KMnO2 in C2/m, double counting: following, kelvin: 600 | PBEsol+DMFT at 600 K, paramagnetic | paramagnet's gap by DMFT: 2.5 eV | paramagnet's largest lasting local moment along one axis by DMFT: 3.9 μB | largest instantaneous local moment along one axis by DMFT: 4.00 μB